{"formula": "Ge-doped Σ11 (113)[1-10] symmetric tilt grain boundary in bcc Mo", "case": "0.99 nm² per solute atom", "xc": "RPBE", "remark": "the same calculation in r2SCAN missed its lab check", "E_seg at the most favorable segregation site, relative to a substitutional site in bulk Mo (negative if bound) [eV]": -1.02}
{"formula": "Br at the coincidence interface of Mo(001) with TiN(001)", "case": "substituting for Mo 1.8 Å from the interface plane, one solute atom per 0.79 nm², matched at 8:9 surface cells, rotated by 45°, TiN strained by -0.7% and -0.7%", "xc": "DFT (r2SCAN)", "remark": "not checked against measurements; an idealized interface, with no sites tried inside the TiN", "solute segregation energy, referenced to a substitutional site in bulk Mo (negative values favour segregation) [eV]": -3.02}
{"formula": "Hf at the coincidence interface of Mo(110) with Ta-terminated WC-type TaN(0001)", "case": "substituting on the most compressed Mo site, one solute atom per 1.05 nm², matched at 15:14 surface cells, rotated by 0.4°, TaN strained by 1.4% and -0.7%", "xc": "DFT (r2SCAN)", "remark": "not checked against measurements; an idealized interface, with no sites tried inside the TaN", "solute segregation energy, referenced to a substitutional site in bulk Mo (negative values favour segregation) [eV]": 0.09}